ordered CdS₀.₂Se₀.₂Te₀.₆ (#160), ordered, space group R3m, 7% unlike pairs | DFT (PBEsol) | energy relative to the R3m ordering with 14% unlike pairs -0.075 meV per atom
GaAl₃BAs₅ (#160), ordered, space group R3m, 29% unlike pairs | hybrid DFT (HSE06) | energy relative to the R3m ordering with 14% unlike pairs 6.927 meV per atom
Mg₃Hg₄Se₇ (#160), ordered, space group R3m, 29% unlike pairs | DFT (r2SCAN) | energy relative to the R3m ordering with 14% unlike pairs 1.485 meV per atom
ordered In₀.₂Ga₀.₂Al₀.₆Sb (#160), ordered, space group R3m, 7% unlike pairs | hybrid DFT (HSE06) (remark: doubtful: it includes the strain energy of another functional's geometry) | energy relative to the R3m ordering with 14% unlike pairs 0.674 meV per atom